Computed values

Formula; Space group; System; Functional; Longest distance from O to its first shell of neighbours [Å]; Strain normal to the (001) plane [%]
La3Y3TaNbO14; P1; -1.6% equibiaxial strain in (001); DFT-PBEsol; 2.436; 1.000